First-principles data

Calculations on K₂BaIrO₅ (potassium barium iridium oxide) (Immm) (biaxially strained by +1% in the (001) plane, cell otherwise fixed) with r²SCAN yield a mean distance to the nearest neighbour of 2.215 Å, a shortest distance from Ir to its first shell of neighbours of 1.942 Å and a longest distance from Ir to its first shell of neighbours of 1.949 Å. Calculations on auricupride (AuCu₃) (under +2.4% shear between [001] and [110]) with r²SCAN yield a mean distance to the nearest neighbour of 2.620 Å, a shortest distance from Cu to its first shell of neighbours of 2.620 Å and a longest distance from Cu to its first shell of neighbours of 2.665 Å. With r²SCAN, we obtain for sodium lanthanum titanate (NaLaTi₂O₆) (P4/mmm) (in the NaLaZr₂O₆ lattice) a mean distance to the nearest neighbour of 2.214 Å and a mean distance from the Ti site to its 6 nearest neighbours of 2.067 Å. Calculations on C₈H₆Cl₄ (P1̄) (in the C₈H₆Br₄ lattice) with r2SCAN+D3(BJ) yield a mean distance to the nearest neighbour of 1.306 Å and a mean distance from the Cl site to its first shell of neighbours of 1.776 Å. With r²SCAN, we obtain for Ca2Ni4AgBi3 (P-4m2) (on the lattice of Ca2Ni4AgSb3) a mean distance to the nearest neighbour of 2.649 Å and a mean distance from the Bi site to its first shell of neighbours of 2.526 Å. With PBEsol, we obtain for Ga8C4S2TeSe (Imm2) (on the lattice of Sc8C4S2TeSe) a mean distance to the nearest neighbour of 2.102 Å and a mean distance from the Ga site to its first shell of neighbours of 2.364 Å. With r²SCAN, we obtain for a sheet of VCl3 (on the lattice of TiCl3) a mean distance to the nearest neighbour of 2.398 Å, a height between the outermost atoms of 2.656 Å and a mean distance from the V site to its 6 nearest neighbours of 2.398 Å. Calculations on intermetallic FePb (P6/mmm) (120-degree spin ordering) with PBEsol yield a mean distance to the nearest neighbour of 2.716 Å. Calculations on LiZrIrSi (lithium zirconium iridium silicide) (F4̄3m) (in the LiTiIrSi lattice) with HSE06 yield a mean distance to the nearest neighbour of 2.568 Å and a mean distance from the Zr site to its 8 nearest neighbours of 2.568 Å. With r2SCAN+D3(BJ), we obtain for TiSe₅ (titanium selenide) (Cmcm) (biaxially strained by +2.4% in the (010) plane, cell otherwise fixed) a mean distance to the nearest neighbour of 2.500 Å, a shortest distance from Ti to its first shell of neighbours of 2.629 Å and a longest distance from Ti to its first shell of neighbours of 2.700 Å. With r²SCAN, we obtain for Nb5AlC2 (P-6m2) (on the lattice of Zr5AlC2) a mean distance to the nearest neighbour of 2.498 Å and a mean distance from the Nb site to its first shell of neighbours of 2.797 Å. Calculations on PbGeS₂O₈ (R3̄m) (in the BaGeS₂O₈ lattice) with HSE06 yield a mean distance to the nearest neighbour of 1.658 Å and a mean distance from the Pb site to its 14 nearest neighbours of 3.032 Å.